Simulation summary

Bi$_4$Te$_5$S, two-dimensional (2D) nanosheet | r2SCAN meta-GGA (remark: doubtful: it includes the strain energy of another functional's geometry) | energy of mixing from Bi2Te3 and Bi2S3 as such sheets: 19.88 meV/atom
Bi$_4$TeS$_5$, two-dimensional (2D) nanosheet | HSE06 hybrid DFT (remark: doubtful: it includes the strain energy of another functional's geometry) | energy of mixing from Bi2Te3 and Bi2S3 as such sheets: 50.13 meV/atom
Bi4Te3S3, sheet | PBE+rVV10L (remark: doubtful: it includes the strain energy of another functional's geometry) | energy of mixing from Bi2Te3 and Bi2S3 as such sheets: 41.91 meV/atom